We ran HSE06 on AlWO3 (R-3) and found that its calculated band gap Eg is 0.87 eV. When MgMo2N4 (Pmma) is calculated with HSE06, the calculated band gap Eg is 0.00 eV. We ran HSE06 on triclinic CsPbVSe₄ (P-1) and found that its calculated band gap Eg is 2.12 eV. We ran r²SCAN on triclinic Li₃WO₄(OH) (P1) and found that its calculated band gap Eg is 4.20 eV. When trigonal CuMgNiCoSe₄ (P3m1) is calculated with r2SCAN+rVV10, the calculated band gap Eg is 0.00 eV. We ran r²SCAN on C14 zirconium dialuminide and found that its calculated band gap Eg is 0.00 eV. When it is measured, the band gap is 0 eV (a metal, no gap). We ran r2SCAN+U on triclinic ZnCoB₂O₅ (P-1) and found that its calculated band gap Eg is 3.63 eV. When rhombohedral YPt₆In₂ (R3m) is calculated with r²SCAN, the calculated band gap Eg is 0.00 eV. We ran r2SCAN+rVV10 on monoclinic (AsF₃)(BF₃) (P2₁) and found that its calculated band gap Eg is 6.34 eV. We ran HSE06 on cubic CdTe (cadmium telluride) (Pm-3n) and found that its calculated band gap Eg is 1.53 eV. Measurements on CdTe (F-43m) find a band gap of 1.5 eV (bulk). When trigonal KMgCoFe₃O₈ (P3) is calculated with HSE06, the calculated band gap Eg is 2.59 eV. When orthorhombic LiLuO₂ (Pnma) is calculated with r²SCAN, the calculated band gap Eg is 4.92 eV. When tetragonal FeF₄ (iron tetrafluoride) (I4₁md) is calculated with HSE06, the calculated band gap Eg is 3.70 eV. We ran r²SCAN on CaMgFeTe3 (Pm) and found that its calculated band gap Eg is 0.27 eV. When KV3Te3 (P21/m) (no spin) is calculated with r2SCAN+rVV10, the calculated band gap Eg is 0.00 eV. When monoclinic ZnNiO₂ (C2/m) is calculated with r2SCAN+U, the calculated band gap Eg is 2.24 eV. When CaBe2N2 (I4/mcm) is calculated with r²SCAN, the calculated band gap Eg is 2.91 eV. When CsRb3CaCr3Br6Cl6 (P1) is calculated with HSE06, the calculated band gap Eg is 2.89 eV. When orthorhombic Mn₂SnSiO₆ (Pna2₁) is calculated with r2SCAN+U+rVV10, the calculated band gap Eg is 1.25 eV. When monoclinic Na₃TbHfO₅ (C2/c) is calculated with r²SCAN (remark: 4f levels left out), the calculated band gap Eg is 4.96 eV. When triclinic Ti₂Ge₃SiF₁₈ (P-1) (start: r²SCAN) is calculated with GW (G0W0 from r2SCAN), the calculated band gap Eg is 7.88 eV. When NaAgSe (P4/nmm) is calculated with HSE06, the calculated band gap Eg is 0.94 eV. When monoclinic Ca₂Tc₃O₈ (C2/m) is calculated with HSE06, the calculated band gap Eg is 3.12 eV. When rhombohedral LiPb₄MnTa₅S₁₁ (R3m) is calculated with r²SCAN, the calculated band gap Eg is 0.00 eV.